DFT results

compound, symmetry, system, functional, result, observed
K2NiF4-type dicalcium silicate(100), -, 7.1 Å film, hybrid DFT (HSE06), calculated band gap 3.8 eV, -
hexagonal cobalt (Co), No. 191, "(0001) facet, 4.0 Å film", PET-OMat-S (machine-learned potential), surface energy 2.7 J/m², "Co (phase not stated): mean surface energy = 2.282 J/m² (high temperature, printed temperature unit doubtful)"